Calculated properties

Q: What does DFT-r2SCAN give for a Pt-for-Ga substitution (Pt_{Ga}) in Ga1 In1 O4 Zn1 (P2/m) (Ga/Zn row ordering, q = -1)?
A: The Bader charge of Ga (mean over 2 atoms 3.5 Å from the defect's centre) is 1.92 e, the Bader charge of O (one atom 3.5 Å from the defect's centre) is -1.30 e, the Bader charge of In (mean over 2 atoms 3.6 Å from the defect's centre) is 1.93 e, the Bader charge of Zn (mean over 2 atoms 3.7 Å from the defect's centre) is 1.32 e, the Bader charge of O (mean over 2 atoms 4.1 Å from the defect's centre) is -1.31 e and the Bader charge of O (mean over 2 atoms 4.3 Å from the defect's centre) is -1.31 e.

Task: estimate the CCSD(T)//PBE0-D3(BJ) result for the gas-phase reaction CH3N(CH3)CH2CHNCH3 → HN(CH3)2 + CH3NCCH2 (remark: not checked against measurements).
Answer: reaction enthalpy at 298 K 101.2 kJ/mol

Q: What does DFT-HSE06 give for a Cr-for-Hf substitution (Cr_{Hf}) in monoclinic HfO2 (spin magnetic moments of 2 and 1 μB in charge states +2 and +1, respectively) (remark: the same atoms are lower as another defect; the host also self-traps holes; such barriers missed their lab check, and real ones can be far lower)?
A: The classical capture barrier from the configuration-coordinate curves (hole capture at charge +1) is 0.14 eV.

Q: What does DFT-r2SCAN give for an O vacancy near the interface of amorphous HfO2 on amorphous In3GaZn2O8 (1.2 Å into the amorphous HfO2 from interface 2, total charge +1, reaction: H in the O vacancy → the vacancy + H on a nearby anion) (remark: one path at one site in one model; not checked against measurements)?
A: The forward barrier is 1.69 eV.

Task: estimate the ωB97X-D3(BJ) result for the [CH3CH2OH···cyclo-(CH2SiH2CH2SiH2)]‡ transition state on the gas-phase pathway to CH3CH2OSiH2CH2SiH2CH3 (singlet path; second reactant: a molecular model of a carbosilane ring of two Si; surface modeled: a low-k organosilicate).
Answer: Si-O distance (forming bond) 1.87 Å and Si-O Mayer bond order (forming bond) 0.61

Q: What does LAK on r2SCAN geometries give for an O atom (bonded to 2 In and 1 Ga; to 3 In and 1 Ga without the defect; 2.80 Å from the defect) at an O vacancy holding two H (charge 0; as two H on metals; the missing O was bonded to 2 In, 1 Ga and 1 Zn; nearest metals Ga at 2.0 Å, In at 2.4 Å, Zn at 2.4 Å, In at 2.5 Å and In at 3.2 Å) in amorphous InGaZnO_x (In/Ga/Zn molar ratio 4/1/1) (remark: such values missed their lab check; a learned potential made the glass)?
A: The quadrupole coupling C_Q of ¹⁷O is 4.62 MHz.

Task: estimate the HSE06-D3(BJ)//r2SCAN+rVV10 with a CCSD(T) cluster correction result for the etch step (*O)3Si(CF3) + HCl(g) → (*O)2SiCl(CF3) + *OH (HCl breaking the Si-O back bond) on α-cristobalite SiO2(101) with 4.9 single silanols per nm² (1.63 nm² cell) (remark: not checked against measurements).
Answer: adsorption energy before reaction (negative if bound) -0.39 eV and reaction energy (from the separated reactants to the product) 0.41 eV

Q: What does RPBE//PBE0-D3(BJ) give for the gas-phase reaction Cu(hfac)(cod) → Cu(hfac) + cod (cod: 1,5-cyclooctadiene, hfac: hexafluoroacetylacetonate) (remark: not checked against measurements)?
A: The reaction enthalpy at 298 K is 138.2 kJ/mol.

Experiment gives Cu (Fm-3m) a mean surface energy of 1.67 J/m².
Q: What does DFT-PBEsol give for the (221) surface plane of Cu (Fm-3m) (stepped surface with (111) terraces, unreconstructed) (remark: not checked against measurements)?
A: The surface energy is 1.81 J/m2.

Q: What does RPBE on r2SCAN+rVV10 geometries give for one Mn atom on free-standing monolayer 1H-MoSe2 with a vacancy of one Mo and all its six Se neighbours (remark: not checked against measurements; the empty opening is metastable; a trap on the path costs more to leave; leaving the opening costs more)?
A: The barrier to pass through the sheet from where it lands is 0.09 eV.

Task: estimate the harmonic transition-state theory on rev-vdW-DF2 result for CHCH2CHC(ads) → CCH2CHC(ads) + H(ads) on the Rh(211) surface (remark: this method missed its lab check on barriers).
Answer: log10 of the forward rate constant in s⁻¹ (200 °C) 9.2, log10 of the forward rate constant in s⁻¹ (300 °C) 9.9, log10 of the forward rate constant in s⁻¹ (400 °C) 10.4 and log10 of the backward rate constant in s⁻¹ (300 °C, per site at unit coverages) 5.3

Q: What does transition-state theory on ωB97M-V//r2SCAN+rVV10 give for the reaction InCH3(g) + H* → InH(CH3)* (insertion in a surface bond) at a surface P atom on H-covered GaP(001)-2×2 (one H on each dimer, 1.18 nm² cell) (remark: not checked against measurements)?
A: The log10 of the rate of crossing the barrier in s⁻¹ (from the gas at 1 Torr, per free site, 400 °C) is 0.0, the log10 of the rate of crossing the barrier in s⁻¹ (from the gas at 1 Torr, per free site, 550 °C) is 0.5, the log10 of the rate of crossing the barrier in s⁻¹ (from the gas at 1 Torr, per free site, 700 °C) is 0.9, the log10 of the rate constant of crossing the barrier in s⁻¹ (from the adsorbed state, 400 °C) is 6.5, the log10 of the rate constant of crossing the barrier in s⁻¹ (from the adsorbed state, 550 °C) is 7.7 and the log10 of the rate constant of crossing the barrier in s⁻¹ (from the adsorbed state, 700 °C) is 8.5.